Computed values

Formula, Case, Functional, Remark, E_seg vs. substitutional solute in bulk CuAl₂ (E_seg < 0: segregation favored) [eV]
Ge_Al substitutional defect at the (101) symmetric [010]-tilt grain boundary in θ-CuAl₂, "Al substitutional site, 1.6 Å off the boundary plane, 1 solute/0.92 nm²", r²SCAN, not checked against measurements; a lower structure of the clean boundary exists, 0.22